DFT results

transition-state theory on rev-vdW-DF2//r²SCAN+rVV10 gives the reaction [C4H7O]* + MoOCl4 → Cl* + [C4H7O]MoOCl3* at a full inhibitor layer of butanal (bound by butanal → C4H7O* + ½ H2; 4.0 per nm²) on bare W(110) surface (cell footprint 1.48 nm², gas pressure set to 10 Pa) (remark: not checked against measurements; from a constrained structure, not a true saddle; the top may be a constrained point on the way into the layer; with estimated vibrations) a log k_b (base 10, backward reaction, s⁻¹) at 400 °C of 8.6.